{"compound": "ScAl7N8", "space_group": "Cm", "system": "cerium at the scandium position (Ce_{Sc}), an ordered alloy", "method": "r²SCAN with HSE06 band edges", "remark": "not checked against measurements", "zero-phonon line energy E_ZPL for capture of a hole by the defect with charge 0 [eV]": 3.22, "relaxation energy E_rel (hole capture, initial charge 0) [eV]": 0.55, "average phonon energy for hole capture in charge state 0 [meV]": 85, "lower bound on the HR factor for hole capture at charge 0": 6.5, "ΔEb (classical, nonradiative hole capture, q = 0) [eV]": 3.21, "free-to-bound emission linewidth at 300 K (hole capture in charge state 0) [eV]": 0.53}
{"compound": "2H-molybdenum disulphide", "space_group": "P6_3/mmc", "system": "palladium at the molybdenum position (Pd_{Mo})", "method": "HSE06", "remark": "a less sure level; a lower state may be missing", "no-phonon line energy for electron trapping by the defect in charge state 0 [eV]": 0.79, "classical barrier for nonradiative electron capture in the 0 charge state [eV]": 0.79, "peak emission energy Eem for electron capture at charge 0 (if radiative) [eV]": 0.65}
{"compound": "Al4Sb3As", "space_group": "P-43m", "system": "tantalum at the aluminum position (Ta_{Al}), an ordered alloy", "method": "HSE06", "no-phonon line energy for electron trapping by the defect in charge state +1 [eV]": 0.97, "lattice reorganization energy λ (e⁻ capture, initial q = +1) [eV]": 0.09, "peak emission energy Eem for electron capture at charge +1 (if radiative) [eV]": 0.88, "PL FWHM (300 K, electron capture, initial charge +1) [eV]": 0.16}
{"compound": "ZnTe", "space_group": "F-43m", "system": "Bi on Zn's site", "method": "HSE06", "zero-phonon line energy E_ZPL for capture of a hole by the defect with charge 0 [eV]": 1.51, "relaxation energy E_rel (hole capture, initial charge 0) [eV]": 0.49, "average phonon energy for hole capture in charge state 0 [meV]": 10, "lower bound on the HR factor for hole capture at charge 0": 50.0, "ΔEb (classical, nonradiative hole capture, q = 0) [eV]": 0.54, "luminescence band maximum for radiative capture of a hole by the defect with charge 0 [eV]": 1.03}
{"compound": "rhombohedral BTO", "system": "iron interstitial (Fe_{i})", "method": "r²SCAN with HSE06 band edges", "remark": "a lower state may be missing", "zero-phonon line energy E_ZPL for capture of a hole by the defect with charge +2 [eV]": 2.71, "relaxation energy E_rel (hole capture, initial charge +2) [eV]": 1.04, "average phonon energy for hole capture in charge state +2 [meV]": 65, "lower bound on the HR factor for hole capture at charge +2": 16.1, "ΔEb (classical, nonradiative hole capture, q = +2) [eV]": 0.67, "free-to-bound emission linewidth at 300 K (hole capture in charge state +2) [eV]": 0.66}
{"compound": "Aurivillius-phase strontium bismuth tantalate", "space_group": "Cmc2_1", "system": "silver interstitial (Ag_{i})", "method": "DD-RSH-CAM", "remark": "a lower state may be missing; a charge may not be stable; this method missed its lab check on levels", "no-phonon line energy for electron trapping by the defect in charge state +2 [eV]": 3.11, "lattice reorganization energy λ (e⁻ capture, initial q = +2) [eV]": 1.49, "avg. phonon energy (e⁻ capture at q = +2) [meV]": 56, "classical barrier for nonradiative electron capture in the +2 charge state [eV]": 0.44, "peak emission energy Eem for electron capture at charge +2 (if radiative) [eV]": 1.62, "PL FWHM (300 K, electron capture, initial charge +2) [eV]": 0.77}
{"compound": "InAlP2", "space_group": "P-4m2", "system": "tungsten at the indium position (W_{In})", "method": "r²SCAN with HSE06 band edges", "zero-phonon line energy E_ZPL for capture of a hole by the defect with charge 0 [eV]": 1.41, "relaxation energy E_rel (hole capture, initial charge 0) [eV]": 0.09, "free-to-bound emission linewidth at 300 K (hole capture in charge state 0) [eV]": 0.16}
{"compound": "InAl7N8", "space_group": "Cm", "system": "palladium at the indium position (Pd_{In}), an ordered alloy", "method": "DD-RSH-CAM", "zero-phonon line energy E_ZPL for capture of a hole by the defect with charge -1 [eV]": 2.97, "relaxation energy E_rel (hole capture, initial charge -1) [eV]": 0.54, "average phonon energy for hole capture in charge state -1 [meV]": 80, "lower bound on the HR factor for hole capture at charge -1": 6.8, "ΔEb (classical, nonradiative hole capture, q = -1) [eV]": 2.73, "luminescence band maximum for radiative capture of a hole by the defect with charge -1 [eV]": 2.43}
{"compound": "HZO", "space_group": "Cmmm", "system": "selenium at the oxygen position (Se_{O}), on the 4j site with 2 Hf + 1 Zr neighbours at a mean 2.10 Å", "method": "r²SCAN with HSE06 band edges", "remark": "an unsure finite-size correction", "no-phonon line energy for electron trapping by the defect in charge state +6 [eV]": 3.52, "lattice reorganization energy λ (e⁻ capture, initial q = +6) [eV]": 2.30, "avg. phonon energy (e⁻ capture at q = +6) [meV]": 45, "S (Huang–Rhys, lower bound) for e⁻ capture at q = +6": 51.1, "classical barrier for nonradiative electron capture in the +6 charge state [eV]": 0.16, "PL FWHM (300 K, electron capture, initial charge +6) [eV]": 0.90}
{"compound": "cubic BAs", "space_group": "F-43m", "system": "I on As's site", "method": "r²SCAN with HSE06 band edges", "no-phonon line energy for electron trapping by the defect in charge state +2 [eV]": 0.94}
{"compound": "GeSi3", "space_group": "P-4m2", "system": "cerium at the silicon position (Ce_{Si}), an ordered alloy, on the 2g site with 2 Si + 2 Ge neighbours at a mean 2.38 Å", "method": "r²SCAN with HSE06 band edges", "remark": "a charge may not be stable; this method missed its lab check on levels", "zero-phonon line energy E_ZPL for capture of a hole by the defect with charge 0 [eV]": 0.51, "relaxation energy E_rel (hole capture, initial charge 0) [eV]": 0.36, "average phonon energy for hole capture in charge state 0 [meV]": 12, "lower bound on the HR factor for hole capture at charge 0": 28.6, "ΔEb (classical, nonradiative hole capture, q = 0) [eV]": 0.02}
{"compound": "Al2SbAs", "space_group": "P-4m2", "system": "tantalum interstitial (Ta_{i}), an ordered alloy", "method": "r²SCAN+rVV10 with HSE06 band edges", "remark": "a lower state may be missing", "zero-phonon line energy E_ZPL for capture of a hole by the defect with charge +1 [eV]": 0.77, "relaxation energy E_rel (hole capture, initial charge +1) [eV]": 0.14, "average phonon energy for hole capture in charge state +1 [meV]": 34, "lower bound on the HR factor for hole capture at charge +1": 4.1, "ΔEb (classical, nonradiative hole capture, q = +1) [eV]": 0.70, "free-to-bound emission linewidth at 300 K (hole capture in charge state +1) [eV]": 0.21}